Calculated properties

Compound & Symmetry & Case & Method & Remark & Result \\
\hline
tetragonal Mg4La3Sc & P4/mmm, no. 123 & Li at the Mg position (Li(Mg)) (9-fold site), x_Li = 6.25% & r2SCAN & - & lattice constant a 3.846 Å; lattice constant c 15.81 Å; mean distance from the doped site to its 9 nearest neighbours 3.300 Å; change in volume per atom -0.127 % \\
CuMn2S4 & Fd-3m & - & PBEsol & - & lattice constant a 9.540 Å \\
Th3P4-type Np3As4 & - & Si at the As position (Si(As)), site fraction 1/16 & PBEsol & - & lattice constant a 8.351 Å; mean distance from the doped site to its 9 nearest neighbours 2.957 Å; change in volume per atom -0.117 % \\
SbVO4 & I41md & - & r2SCAN & - & lattice constant a 6.517 Å; lattice constant c 6.215 Å \\
cubic LaAuCu4 & F-43m, no. 216 & Pt at the Au position (Pt(Au)), site fraction 1/4 & r2SCAN & - & lattice constant a 7.219 Å; mean distance from the doped site to its 16 nearest neighbours 3.008 Å; change in volume per atom -0.809 % \\
monoclinic Hf3C2 & C2/m, no. 12 & - & PBEsol & - & lattice constant a 5.654 Å; lattice constant b 3.263 Å; lattice constant c 8.119 Å; density 12.76 g/cm³; mean distance to the nearest neighbour 2.246 Å; mean distance from Hf to its 3 nearest neighbours 2.260 Å \\
monoclinic ordered NbAs0.5P0.5 & C2, no. 5 & - & r2SCAN & - & lattice constant a 10.75 Å; lattice constant b 11.60 Å; lattice constant c 4.811 Å; β of the conventional cell 116.5 ° \\
orthorhombic ordered In0.2Al0.8P0.4As0.6 & Imm2, no. 44 & - & r2SCAN & - & lattice constant a 4.012 Å; lattice constant b 4.013 Å; lattice constant c 28.45 Å \\
orthorhombic VMo2TaS8 & Pmm2, no. 25 & - & r²SCAN+D3(BJ) & - & lattice constant a 3.213 Å; lattice constant b 12.11 Å; lattice constant c 5.577 Å \\
hexagonal BaAuCu & P-6m2, no. 187 & Ni at the Au position (Ni(Au)), site fraction 1/8 & r2SCAN & - & lattice constant a 4.512 Å; lattice constant c 4.436 Å; mean distance from the doped site to its 3 nearest neighbours 2.431 Å; change in volume per atom -1.728 % \\
InGa2P3 & Pmn21 & - & r2SCAN & - & lattice constant a 3.953 Å; lattice constant b 11.94 Å; lattice constant c 5.587 Å \\
orthorhombic Li2SrAsH & Cmcm, no. 63 & - & r2SCAN & - & lattice constant a 4.236 Å; lattice constant b 11.13 Å; lattice constant c 7.310 Å \\
tetragonal AuCu2SiS4 & I-42m, no. 121 & - & r2SCAN & - & lattice constant a 5.422 Å; lattice constant c 10.09 Å; density 5.380 g/cm³; mean distance to the nearest neighbour 2.221 Å; shortest distance between two atoms 2.142 Å \\
tetragonal ordered ZnSe0.5Te0.5 & I-42d, no. 122 & Bi at the Te position (Bi(Te)), site fraction 1/8 & r2SCAN & - & lattice constant a 5.868 Å; lattice constant c 11.91 Å; mean distance from the doped site to its 4 nearest neighbours 2.674 Å; change in volume per atom 0.457 % \\
hexagonal LaPdGa & P-62m, no. 189 & - & r2SCAN & - & lattice constant a 7.302 Å; lattice constant c 4.230 Å; density 8.036 g/cm³; mean distance to the nearest neighbour 2.854 Å; shortest distance between two atoms 2.687 Å \\
orthorhombic YAgS2 & Pnma, no. 62 & - & PBEsol & - & lattice constant a 13.31 Å; lattice constant b 4.029 Å; lattice constant c 6.511 Å \\
monoclinic Ga2Si2O7 & P2_1/c, no. 14 & Pb at the Ga position (Pb(Ga)), site fraction 1/8 & HSE06 & - & lattice constant a 4.740 Å; lattice constant b 9.535 Å; lattice constant c 5.631 Å; mean distance from the doped site to its 5 nearest neighbours 2.252 Å; change in volume per atom 2.568 % \\
Ca2Pd2Cu & - & (100) film, about 7 Å thick (on the ordered crystal's own axes) & PBEsol & - & lattice constant a 5.498 Å; lattice constant b 15.25 Å; mean distance to the nearest neighbour 2.644 Å; height between the outermost atoms 6.305 Å \\
monoclinic Cd3PCl3 & Pm, no. 6 & - & r2SCAN & - & lattice constant a 6.956 Å; lattice constant b 4.381 Å; lattice constant c 6.994 Å \\
tetragonal Rb2MnHgCl6 & I4/mmm, no. 139 & Se at the Cl position (Se(Cl)), site fraction 1/18 & PBEsol & not the ground state & lattice constant a 7.231 Å; lattice constant c 10.27 Å; mean distance from the doped site to its 2 nearest neighbours 2.428 Å; change in volume per atom 0.989 % \\
rhombohedral Sr4IrO6 & R-3c, no. 167 & Cl at the O position (Cl(O)), x_Cl = 4.17% & r2SCAN & - & lattice constant a 9.836 Å; lattice constant c 11.96 Å; mean distance from the doped site to its nearest neighbour 2.373 Å; change in volume per atom 2.335 % \\
Co4Pt3Pd & P4/mmm & Fe substituting for Pt (site 2 of 2), 8.33% Fe & r2SCAN & - & lattice constant a 2.668 Å; lattice constant c 14.85 Å; mean distance from the doped site to its 12 nearest neighbours 2.588 Å; change in volume per atom -0.693 % \\
orthorhombic Ta2W2MoSi10 & Fmm2, no. 42 & Sn at the Ta position (Sn(Ta)) (site 1 of 2), site fraction 1/6 & r2SCAN & - & lattice constant a 4.611 Å; lattice constant b 7.912 Å; lattice constant c 23.05 Å; mean distance from the doped site to its 10 nearest neighbours 2.780 Å; change in volume per atom 1.337 % \\
tetragonal CaV2Ga4 & I4/mmm, no. 139 & - & r2SCAN & - & lattice constant a 6.649 Å; lattice constant c 5.140 Å; density 6.151 g/cm³; mean distance to the nearest neighbour 2.661 Å; shortest distance between two atoms 2.570 Å \\
trigonal Hf2TaS4Se2 & P3m1, no. 156 & - & rVV10 & - & lattice constant a 3.626 Å; lattice constant c 17.98 Å \\
ilmenite NiTiO3 & R-3, no. 148 & Sn at the Ni position (Sn(Ni)), x_Sn = 25% & r2SCAN & not the ground state & lattice constant a 5.120 Å; lattice constant c 14.06 Å; mean distance from the doped site to its 6 nearest neighbours 2.360 Å; change in volume per atom 6.392 % \\
2H-TaS2 & P63/mmc & C substituting for S, 1 in 16 & r²SCAN+D3(BJ) & - & lattice constant a 3.334 Å; lattice constant c 12.04 Å; mean distance from the doped site to its 3 nearest neighbours 2.019 Å; change in volume per atom 0.339 % \\
monoclinic Ba2AlSiP & P2_1/m, no. 11 & - & HSE06 & - & lattice constant a 7.953 Å; lattice constant b 4.344 Å; lattice constant c 9.836 Å; density 3.687 g/cm³; mean distance to the nearest neighbour 2.666 Å; β of the conventional cell 107.0 ° \\
tetragonal ordered In0.8Al0.2P0.8Sb0.2 & I-4m2, no. 119 & Se at the P position (Se(P)) (next to 4 In), site fraction 1/12 & r2SCAN & - & lattice constant a 4.231 Å; lattice constant c 29.85 Å; mean distance from the doped site to its 4 nearest neighbours 2.733 Å; change in volume per atom 1.786 % \\
ScHf2Pt9 & P4/mmm & Zr substituting for Hf, 1 in 8 & r2SCAN & - & lattice constant a 3.999 Å; lattice constant c 11.99 Å; mean distance from the doped site to its 12 nearest neighbours 2.831 Å; change in volume per atom 0.104 % \\
orthorhombic CaScCuS3 & Cmcm, no. 63 & Y at the Sc position (Y(Sc)), site fraction 1/6 & r2SCAN & - & lattice constant a 3.758 Å; lattice constant b 12.52 Å; lattice constant c 9.866 Å; mean distance from the doped site to its 6 nearest neighbours 2.726 Å; change in volume per atom 1.912 % \\
monoclinic HgZn2SSe2 & Pm, no. 6 & - & r2SCAN & - & lattice constant a 7.015 Å; lattice constant b 4.049 Å; lattice constant c 10.02 Å \\